Simulation summary

Task: estimate the CCSD(T)//ωB97X-D3(BJ) result for gaseous SnH2(CO) (name: carbonyldihydridotin) (remark: not checked against measurements).
Answer: adiabatic electron affinity (the anion is in loosely held pieces) 0.86 eV and anion vertical detachment energy (the anion is in loosely held pieces) 1.23 eV

Task: estimate the rev-vdW-DF2 result for the band of the Si-O stretch of OH bonded to Si (the lower in wavenumber of 2 such; 5 modes per cell) on α-quartz SiO2(10-10) with a vicinal silanol density of 7.6 nm⁻² (1.3 nm² cell) (remark: not checked against measurements).
Answer: infrared intensity (per cell, field normal to the surface) 19 km/mol

Q: What does binary-encounter-Bethe (BEB) theory on G0W0 levels//ωB97X-D3(BJ) give for gaseous PdCpH (name: (cyclopentadienyl)hydridopalladium) (remark: not checked against measurements)?
A: The peak total electron-impact ionization cross section is 19.6 Å² and the electron energy at the peak of the ionization cross section is 74 eV.

Task: estimate the r²SCAN result for a nearest-neighbor Na(Sn)–H(i) pair in alpha-SnO (charge 0, C1 symmetry).
Answer: bond length H-O (at the defect) 0.982 Å, mean distance from Na to 3 O neighbours (for the defect's Na) 2.264 Å and net spin moment 0 μB

Task: estimate the binary-encounter-Bethe (BEB) theory on G0W0 levels//ωB97X-D3(BJ) result for gaseous GaMe2(O2CH) (name: (formato)dimethylgallium) (remark: not checked against measurements).
Answer: electron energy at the peak of the ionization cross section 82 eV

Q: What does r²SCAN+rVV10//rev-vdW-DF2 give for atomic N adsorbed on Al/Co-terminated CoAl(110) precovered with 6.6 Al(CH3) per nm² (0.91 nm² cell) (remark: the same calculation in rev-vdW-DF2 missed its lab check on clean surfaces; the slab's lower magnetic state isn't used)?
A: The formation energy (against NH3(g) and H2(g)) is 0.98 eV and the change in adsorption energy from the clean surface (positive if weaker) is 0.96 eV.

Q: What does HSE give for the Ti(Y) defect in bixbyite Y2O3 (charge +2, spin 1/2, on the Y site with 6 O at a mean 2.28 Å, about C1 symmetry, nucleus: O with 4 Y at 2.21 to 2.38 Å, 2.75 Å from the atom with the most spin)?
A: The principal ¹⁷O hyperfine value (smallest in size) is -0.73 MHz, the principal ¹⁷O hyperfine value (middle in size) is -0.93 MHz, the principal ¹⁷O hyperfine value (largest in size) is -42.6 MHz and the core-polarization part of the isotropic ¹⁷O hyperfine coupling is 11.8 MHz.

Q: What does ωB97M-V//ωB97X-D3(BJ) give for the gas-phase dissociation NbCl4(OtBu)⁺ → NbCl4 + OtBu⁺ (rearranged) (remark: not checked against measurements; the ion is at best metastable)?
A: The dissociation energy at 0 K is -0.27 eV.

Q: What does PBEsol on r²SCAN+rVV10 geometries give for an orthorhombic (Pca2_1) HfO2(001) ferroelectric capacitor with Ti-terminated TiN(111) electrodes at zero bias (8 cation planes thick, rock-salt TiN strained to fit the film, abrupt single-domain model, polarization counted from cubic fluorite, with 1/2 F added for each outermost cation at its top interface, at the top electrode) (remark: the same calculation in r2SCAN+rVV10 missed its lab check; includes any change in the interface's bonding)?
A: The change in the electron barrier on polarization switching (pointing away from the electrode minus toward it) is 0.46 eV.

Q: What does r²SCAN+rVV10 on r²SCAN geometries give for the recoil ejection of HfF from the surface of originally bare monoclinic HfO2(-111) to which HF has been added at 0.8 per nm² (kick along the outward normal to the group HfF as a whole with ligands that it shared with its neighbours, which has 6 Hf-O and 1 F-Hf bonds to the surface and whose Hf lies 1.71 Å below the highest atom, 1.31 nm² cell at 0 K) (remark: not checked against measurements)?
A: The frozen-atom removal energy (to take neutral HfF far away with every atom frozen) is 22.97 eV.

Q: What does HSE06-D3(BJ)//r²SCAN+rVV10 give for the etch step HF(g) → F (on 1 Zr) + H (on 1 O), with the surface's Zr-F and Zr-F formed, and O-Zr and Zr-F parted (HF splitting its H-F bond, starting over Zr and O) on fluorinated monoclinic ZrO2(-111), with 18.0 F per nm² (1.33 nm² cell) (remark: not checked against measurements; the surface is metastable, as it has a lower form)?
A: The adsorption energy before reaction (negative if bound) is -0.67 eV and the reaction energy (from the separated reactants to the product) is 0.20 eV.

Q: What does ωB97M-V//ωB97X-D3(BJ) give for gaseous LaCl2(OtBu) (name: (tert-butoxo)dichlorolanthanum)?
A: The O 2p share of the orbital emptied by vertical ionization is 60 %, the C 2p share of the orbital emptied by vertical ionization is 21 %, the Cl 3p share of the orbital emptied by vertical ionization is 8 % and the root-mean-square radius of the orbital emptied by vertical ionization is 1.9 Å.